a (111)-oriented Ge surface (13.3 Å film, hydrogen-capped) was studied in GGA-PBE, where its γ (relative to bulk and molecular H2) equals 0.295 J/m^2.
Within MACE-MPA-0 (machine-learned potential), a (110)-oriented beta-SiC surface (6.1 Å film, hydrogen-capped) is found to have a γ (relative to bulk and molecular H2) of -0.402 J/m^2.